Calculated properties

HfO2 (space group Pca21), W on Hf's site, charge -1, spin 3/2, about C1 symmetry, nucleus: Hf with 7 O at 2.05 to 2.22 Å, 3.4 Å from the atom with the most spin
functional: r2SCAN on HSE06 geometries
remark: the electron may be partly the host's own
Voronoi spin population of the atom: 0.008 electrons

wurtzite gallium mononitride (space group P6$_3$mc), defect pair of a magnesium dopant on a gallium site and a beryllium dopant on a gallium site, charge -1, spin 1/2, about C1 symmetry, nucleus: Ga with 4 N at 1.94 to 1.96 Å, 3.44 Å from the atom with the most spin
functional: HSE06
Voronoi spin population of the atom: -0.002 electrons
l = 0 projected spin population in the atom's PAW sphere: -0.001 electrons
p-orbital spin population in the atom's PAW sphere: -0.002 electrons
d contribution to the site's PAW-sphere spin magnetisation: 0.001 electrons

monoclinic zirconium(IV) oxide (space group P2$_1$/c), defect pair of the fluorine interstitial and a fluorine dopant on an oxygen site, charge -1, spin 1/2, on the O site with 3 Zr at a mean 2.09 Å, about C1 symmetry, nucleus: Zr with 7 O at 2.07 to 2.32 Å, 3.37 Å from the atom with the most spin
functional: HSE06
Voronoi spin population of the atom: 0.074 electrons
l = 0 projected spin population in the atom's PAW sphere: 0.006 electrons
d contribution to the site's PAW-sphere spin magnetisation: 0.054 electrons

HfZrO$_4$ (hafnium zirconate) (space group Pc), scandium dopant on a hafnium site, polar orthorhombic phase, Hf and Zr in alternate (001) planes, charge +1, spin 1, about C1 symmetry, nucleus: Hf with 7 O at 2.02 to 2.25 Å, 2.25 Å from the atom with the most spin
functional: r2SCAN on HSE06 geometries
remark: a lower, rearranged state exists
Voronoi spin population of the atom: -0.013 electrons

4H-carborundum, vanadium dopant on a silicon site, 4H polytype, charge 0, spin 1/2, on the quasi-cubic site of Si, about Cs symmetry, nucleus: Si with 4 C at 1.87 to 1.89 Å, 3.09 Å from the atom with the most spin, mean of 2 alike, the lower in isotropic coupling's size of 2 such
functional: PBEsol on HSE06 geometries
remark: a mean over unlike nuclei or directions; not a gapped ground state in this method
Voronoi spin population of the atom: 0.003 electrons

anatase titanium(IV) oxide, nickel dopant on a titanium site, charge +1, spin 1/2, about Cs symmetry, nucleus: Ni with 6 O at 1.84 to 1.88 Å, part of the defect, 1.84 Å from the atom with the most spin
functional: r2SCAN on HSE06 geometries
remark: a lower, rearranged state exists
Voronoi spin population of the atom: 0.019 electrons

tetragonal rutile tin(IV) oxide, mercury dopant on a tin site, charge 0, spin 1, about D2h symmetry, nucleus: Sn with 6 O at 2.04 to 2.07 Å, 3.23 Å from the atom with the most spin, mean of 2 alike
functional: r2SCAN on HSE06 geometries
Voronoi spin population of the atom: -0.002 electrons

antiferrodistortive strontium titanium trioxide, cobalt dopant on a titanium site, charge +1, spin 1, about C1 symmetry, nucleus: Ti with 6 O at 1.84 to 2.11 Å, 3.96 Å from the atom with the most spin
functional: HSE06
remark: a lower, rearranged state exists; some of the distortion may be the host's own
Voronoi spin population of the atom: -0.001 electrons
p-orbital spin population in the atom's PAW sphere: -0.003 electrons
d contribution to the site's PAW-sphere spin magnetisation: 0.003 electrons

zircon-type hafnium(IV) silicate, defect pair of an oxygen vacancy and a titanium dopant on a hafnium site, charge +1, spin 1/2, about Cs symmetry, nucleus: O with 1 Si at 1.62 Å, 1 Ti at 2.07 Å and 1 Hf at 2.29 Å, 2.07 Å from the atom with the most spin, mean of 2 alike
functional: r2SCAN on HSE06 geometries
Voronoi spin population of the atom: 0.003 electrons

diamond cubic elemental silicon, defect pair of substitutional sulfur and substitutional germanium, charge +1, spin 1/2, about C3v symmetry, nucleus: Si with 4 Si at 2.35 to 2.36 Å, 5.76 Å from the atom with the most spin, mean of 3 alike
functional: HSE06
Voronoi spin population of the atom: 0.017 electrons
l = 0 projected spin population in the atom's PAW sphere: 0.003 electrons
p-orbital spin population in the atom's PAW sphere: 0.005 electrons

hexagonal La2O3 (space group P-3m1), Cr on La's site, charge 0, spin 3/2, about Cs symmetry, nucleus: La with 7 O at 2.34 to 2.74 Å, 3.38 Å from the atom with the most spin, mean of 3 alike
functional: PBEsol on HSE06 geometries
Voronoi spin population of the atom: 0.008 electrons

2H-aluminium nitride, defect pair of a zirconium dopant on an aluminum site and a hafnium dopant on an aluminum site, charge 0, spin 1, about Cs symmetry, nucleus: Zr with 5 N at 2.09 to 2.79 Å, part of the defect and with the most spin
functional: HSE06
remark: the ground state is unsure
Voronoi spin population of the atom: 0.758 electrons
l = 0 projected spin population in the atom's PAW sphere: 0.049 electrons
p-orbital spin population in the atom's PAW sphere: 0.003 electrons
d contribution to the site's PAW-sphere spin magnetisation: 0.466 electrons
f-projected spin magnetization within the atom's PAW sphere: 0.003 electrons

bixbyite yttrium sesquioxide, defect pair of a germanium dopant on an yttrium site and a germanium dopant on an yttrium site, charge +1, spin 1/2, on the Y site with 6 O at a mean 2.28 Å and the Y site with 6 O at a mean 2.28 Å, about C1 symmetry, nucleus: Ge with 3 O at 1.82 to 1.89 Å, part of the defect and with the most spin
functional: PBEsol on HSE06 geometries
remark: this charge is never the stable one
Voronoi spin population of the atom: 0.437 electrons

zincblende gallium monophosphide (space group F$\bar{4}$3m), germanium dopant on a phosphorus site, charge 0, spin 1/2, about C1 symmetry, nucleus: Ga with 3 P at 2.36 to 2.37 Å and 1 Ge at 2.38 Å, 2.38 Å from the atom with the most spin
functional: r2SCAN on HSE06 geometries
remark: sensitive to the k-mesh
Voronoi spin population of the atom: 0.000 electrons